β-Si3N4, boron atom occupying a silicon lattice site neighboring a carbon atom occupying a silicon lattice site (B(Si)–C(Si)), charge +1, spin 1, about Cs symmetry, nucleus: N with 3 Si at 1.70 to 1.73 Å, 2.59 Å from the atom with the most spin; r2SCAN on HSE06 geometries (remark: in a test radical the isotropic part was over 25% off the all-electron value); isotropic ¹⁴N hfcc: 4.06 MHz; ¹⁴N anisotropic hyperfine constant b (A∥ = a + 2b): 2.54 MHz